Computed values

At the GGA-PBEsol level, a neutral Si vacancy in Ni6BSi2 [P31m] (27-atom cell) shows a density of states within about 0.4 eV of the Fermi level of 0.686 states/eV per atom.